First-principles data

DFT-r2SCAN gives ZnRu2O6 (P321) (remark: with most of the surface rearranged) an elongation of the Wulff shape of 1.04, a flatness of the Wulff polyhedron of 1, a fraction of the Wulff shape covered by the predominant {hkl} family of 43 %, a mean specific surface energy of the Wulff polyhedron of 1.21 J/m2, an E_f of a 5 nm nanoparticle of -1.052 eV per atom and a sphericity of the equilibrium crystal shape of 0.95.
DFT-r2SCAN gives Ni3Zn (I4/mmm) an elongation of the Wulff shape of 1, a flatness of the Wulff polyhedron of 1, a mean specific surface energy of the Wulff polyhedron of 1.92 J/m2, an E_f of a 5 nm nanoparticle of 0.065 eV per atom, a sphericity of the equilibrium crystal shape of 0.92 and an A({001})/A_total from the Wulff construction of 5.2 %.
DFT-r2SCAN predicts that GdCu5 (P6/mmm) has an elongation of the Wulff shape of 1.08, a flatness of the Wulff polyhedron of 1, a fraction of the Wulff shape covered by the predominant {hkl} family of 33 %, a mean specific surface energy of the Wulff polyhedron of 1.496 J/m2, an E_f of a 5 nm nanoparticle of 0.003 eV per atom and a sphericity of the equilibrium crystal shape of 0.97.
r²SCAN+rVV10 predicts that Dy4InSe3 (I4/mmm) has an elongation of the Wulff shape of 1.06, a flatness of the Wulff polyhedron of 1, a mean specific surface energy of the Wulff polyhedron of 0.84 J/m2, an E_f of a 5 nm nanoparticle of -1.517 eV per atom, a sphericity of the equilibrium crystal shape of 0.82 and an A({001})/A_total from the Wulff construction of 28 %.
r²SCAN+rVV10 gives chalcopyrite CuInS2 (I-42d) an elongation of the Wulff shape of 1.19, a flatness of the Wulff polyhedron of 1, a fraction of the Wulff shape covered by the predominant {hkl} family of 39 %, a mean specific surface energy of the Wulff polyhedron of 0.69 J/m2, an E_f of a 5 nm nanoparticle of -0.517 eV per atom and a sphericity of the equilibrium crystal shape of 0.93.
r²SCAN+rVV10 predicts that BaSrCeBiO6 (P-1) has an elongation of the Wulff shape of 1.11, a flatness of the Wulff polyhedron of 1.12, a fraction of the Wulff shape covered by the predominant {hkl} family of 23 %, a mean specific surface energy of the Wulff polyhedron of 0.84 J/m2 and an E_f of a 5 nm nanoparticle of -2.635 eV per atom.
r²SCAN+rVV10 predicts that Sc4GeTe3 (Cmmm) has an elongation of the Wulff shape of 1.05, a flatness of the Wulff polyhedron of 1.01, a fraction of the Wulff shape covered by the predominant {hkl} family of 67 %, a mean specific surface energy of the Wulff polyhedron of 0.665 J/m2, an E_f of a 5 nm nanoparticle of -1.141 eV per atom and a sphericity of the equilibrium crystal shape of 0.81.
DFT-r2SCAN predicts that Ti3P (Cmcm) has an elongation of the Wulff shape of 1.03, a flatness of the Wulff polyhedron of 1.06, a fraction of the Wulff shape covered by the predominant {hkl} family of 27.4 %, a mean specific surface energy of the Wulff polyhedron of 2.16 J/m2, an E_f of a 5 nm nanoparticle of -0.635 eV per atom and a sphericity of the equilibrium crystal shape of 0.95.
DFT-r2SCAN predicts that Fe5Ge (P-3m1) has an elongation of the Wulff shape of 1, a flatness of the Wulff polyhedron of 1.04, a mean specific surface energy of the Wulff polyhedron of 2.10 J/m2, an E_f of a 5 nm nanoparticle of 0.140 eV per atom and a sphericity of the equilibrium crystal shape of 0.97.
r²SCAN+rVV10 gives Bi2O2Te (bismuth oxytelluride) (I4/mmm) an elongation of the Wulff shape of 1, a flatness of the Wulff polyhedron of 1.07, a fraction of the Wulff shape covered by the predominant {hkl} family of 30 %, a mean specific surface energy of the Wulff polyhedron of 0.611 J/m2, an E_f of a 5 nm nanoparticle of -0.923 eV per atom and a sphericity of the equilibrium crystal shape of 0.97.
r²SCAN+rVV10 predicts that In3TeSe3 (R-3) (remark: with most of the surface rearranged) has an elongation of the Wulff shape of 1, a flatness of the Wulff polyhedron of 2.25, a fraction of the Wulff shape covered by the predominant {hkl} family of 50 %, a mean specific surface energy of the Wulff polyhedron of 0.25 J/m2, an E_f of a 5 nm nanoparticle of -0.431 eV per atom and a sphericity of the equilibrium crystal shape of 0.80.
r²SCAN+U predicts that CsCrF4 (P-62m) has an elongation of the Wulff shape of 1.4, a flatness of the Wulff polyhedron of 1, a fraction of the Wulff shape covered by the predominant {hkl} family of 61 %, a mean specific surface energy of the Wulff polyhedron of 0.39 J/m2, an E_f of a 5 nm nanoparticle of -3.065 eV per atom and a sphericity of the equilibrium crystal shape of 0.92.
r²SCAN+rVV10 predicts that BaPtSn3 (I4mm) has an elongation of the Wulff shape of 1.11, a flatness of the Wulff polyhedron of 1, a fraction of the Wulff shape covered by the predominant {hkl} family of 40 %, a mean specific surface energy of the Wulff polyhedron of 0.84 J/m2, an E_f of a 5 nm nanoparticle of -0.585 eV per atom and a sphericity of the equilibrium crystal shape of 0.95.
DFT-r2SCAN predicts that Ti5Ga2C3 (R-3m) has an elongation of the Wulff shape of 1.13, a flatness of the Wulff polyhedron of 1, a fraction of the Wulff shape covered by the predominant {hkl} family of 42 %, a mean specific surface energy of the Wulff polyhedron of 2.173 J/m2, an E_f of a 5 nm nanoparticle of -0.664 eV per atom and a sphericity of the equilibrium crystal shape of 0.91.
r²SCAN+rVV10 gives CdGa2SnAs4 (I-42m) an elongation of the Wulff shape of 1, a flatness of the Wulff polyhedron of 1.016, a fraction of the Wulff shape covered by the predominant {hkl} family of 44 %, a mean specific surface energy of the Wulff polyhedron of 0.76 J/m2, an E_f of a 5 nm nanoparticle of -0.136 eV per atom and a sphericity of the equilibrium crystal shape of 0.94.
r²SCAN+rVV10 gives Sr2Au2Hg (P4/mbm) an elongation of the Wulff shape of 1.01, a flatness of the Wulff polyhedron of 1, a fraction of the Wulff shape covered by the predominant {hkl} family of 39 %, a mean specific surface energy of the Wulff polyhedron of 0.71 J/m2, an E_f of a 5 nm nanoparticle of -0.549 eV per atom and a sphericity of the equilibrium crystal shape of 0.95.
DFT-r2SCAN predicts that Ba2WO5 (Pnma) has an elongation of the Wulff shape of 1.476, a flatness of the Wulff polyhedron of 1.11, a fraction of the Wulff shape covered by the predominant {hkl} family of 42 %, a mean specific surface energy of the Wulff polyhedron of 0.58 J/m2, an E_f of a 5 nm nanoparticle of -2.875 eV per atom and a sphericity of the equilibrium crystal shape of 0.89.
DFT-r2SCAN gives Sc2Mg2Hf (I4/mmm) an elongation of the Wulff shape of 1, a flatness of the Wulff polyhedron of 1.407, a fraction of the Wulff shape covered by the predominant {hkl} family of 34 %, a mean specific surface energy of the Wulff polyhedron of 1.12 J/m2, an E_f of a 5 nm nanoparticle of 0.182 eV per atom and a sphericity of the equilibrium crystal shape of 0.90.
DFT-r2SCAN predicts that Y2Ti3O9 (Pnma) has an elongation of the Wulff shape of 1.014, a flatness of the Wulff polyhedron of 1.14, a fraction of the Wulff shape covered by the predominant {hkl} family of 45 %, a mean specific surface energy of the Wulff polyhedron of 1.22 J/m2, an E_f of a 5 nm nanoparticle of -3.419 eV per atom and a sphericity of the equilibrium crystal shape of 0.94.
DFT-r2SCAN gives orthorhombic perovskite calcium titanate an elongation of the Wulff shape of 1, a flatness of the Wulff polyhedron of 1, a fraction of the Wulff shape covered by the predominant {hkl} family of 46 %, a mean specific surface energy of the Wulff polyhedron of 1.17 J/m2, an E_f of a 5 nm nanoparticle of -3.357 eV per atom and a sphericity of the equilibrium crystal shape of 0.939.
DFT-r2SCAN gives B20 RuGe (P213) an elongation of the Wulff shape of 1, a flatness of the Wulff polyhedron of 1, a mean specific surface energy of the Wulff polyhedron of 1.805 J/m2 and an E_f of a 5 nm nanoparticle of -0.062 eV per atom.
DFT-r2SCAN gives InIr2O6 (P21/m) an elongation of the Wulff shape of 1.1, a flatness of the Wulff polyhedron of 1.32, a fraction of the Wulff shape covered by the predominant {hkl} family of 28 %, a mean specific surface energy of the Wulff polyhedron of 1.33 J/m2, an E_f of a 5 nm nanoparticle of -0.934 eV per atom and a sphericity of the equilibrium crystal shape of 0.91.
r²SCAN+rVV10 predicts that spinel CuZr2S4 (remark: with most of the surface rearranged) has an elongation of the Wulff shape of 1, a flatness of the Wulff polyhedron of 1, a mean specific surface energy of the Wulff polyhedron of 0.877 J/m2 and an E_f of a 5 nm nanoparticle of -1.413 eV per atom.
DFT-r2SCAN predicts that TaCo4Be3 (P4/mmm) has an elongation of the Wulff shape of 1, a flatness of the Wulff polyhedron of 1.01, a fraction of the Wulff shape covered by the predominant {hkl} family of 31 %, a mean specific surface energy of the Wulff polyhedron of 3.01 J/m2, an E_f of a 5 nm nanoparticle of 0.035 eV per atom and a sphericity of the equilibrium crystal shape of 0.95.
DFT-r2SCAN gives NiPd2F9 (P321) an elongation of the Wulff shape of 1.09, a flatness of the Wulff polyhedron of 1, a fraction of the Wulff shape covered by the predominant {hkl} family of 90 %, a mean specific surface energy of the Wulff polyhedron of 0.37 J/m2, an E_f of a 5 nm nanoparticle of -1.562 eV per atom and a sphericity of the equilibrium crystal shape of 0.83.
r²SCAN+rVV10 predicts that Sc2HfN3 (P-3m1) has an elongation of the Wulff shape of 1, a flatness of the Wulff polyhedron of 1, a fraction of the Wulff shape covered by the predominant {hkl} family of 100 %, a mean specific surface energy of the Wulff polyhedron of 1.78 J/m2, an E_f of a 5 nm nanoparticle of -2.043 eV per atom and a sphericity of the equilibrium crystal shape of 0.81.
DFT-r2SCAN gives W2P3 (C2/m) an elongation of the Wulff shape of 1.05, a flatness of the Wulff polyhedron of 1.301, a fraction of the Wulff shape covered by the predominant {hkl} family of 41 %, a mean specific surface energy of the Wulff polyhedron of 1.40 J/m2, an E_f of a 5 nm nanoparticle of -0.212 eV per atom and a sphericity of the equilibrium crystal shape of 0.88.
DFT-r2SCAN predicts that Zr6AlO (R-3) has an elongation of the Wulff shape of 1, a flatness of the Wulff polyhedron of 1.04, a fraction of the Wulff shape covered by the predominant {hkl} family of 40 %, a mean specific surface energy of the Wulff polyhedron of 1.687 J/m2, an E_f of a 5 nm nanoparticle of -0.561 eV per atom and a sphericity of the equilibrium crystal shape of 0.95.
r²SCAN+rVV10 gives Cu2ZnSnTeSe3 (Cm) an elongation of the Wulff shape of 1.025, a flatness of the Wulff polyhedron of 1.14, a fraction of the Wulff shape covered by the predominant {hkl} family of 18 %, a mean specific surface energy of the Wulff polyhedron of 0.53 J/m2, an E_f of a 5 nm nanoparticle of -0.293 eV per atom and a sphericity of the equilibrium crystal shape of 0.95.
r²SCAN+rVV10 gives Ca2Pd2Bi (Immm) an elongation of the Wulff shape of 1.05, a flatness of the Wulff polyhedron of 1.081, a mean specific surface energy of the Wulff polyhedron of 0.92 J/m2, an E_f of a 5 nm nanoparticle of -0.611 eV per atom and a sphericity of the equilibrium crystal shape of 0.93.
DFT-r2SCAN gives Hf5GaSn3 (P63/mcm) an elongation of the Wulff shape of 1.06, a flatness of the Wulff polyhedron of 1, a fraction of the Wulff shape covered by the predominant {hkl} family of 47.9 %, a mean specific surface energy of the Wulff polyhedron of 1.58 J/m2, an E_f of a 5 nm nanoparticle of -0.270 eV per atom and a sphericity of the equilibrium crystal shape of 0.94.
DFT-r2SCAN gives TaO (tantalum monoxide) (Pm-3m) an elongation of the Wulff shape of 1, a flatness of the Wulff polyhedron of 1, a fraction of the Wulff shape covered by the predominant {hkl} family of 52 %, a mean specific surface energy of the Wulff polyhedron of 1.998 J/m2, an E_f of a 5 nm nanoparticle of -1.961 eV per atom and a sphericity of the equilibrium crystal shape of 0.92.